At the PET-OMat-S (machine-learned potential) level, a neutral Te-site vacancy in Pb3SnSe3Te [Amm2] (relative to the pure elements, supercell of 32 atoms) shows a formation energy of 1.96 eV.

At the DFT (PBEsol) level, a neutral N vacancy (site 3 of 4) in ScAlN2 [P2/m] (32-atom cell, from the pure elements) shows a formation energy of 3.65 eV.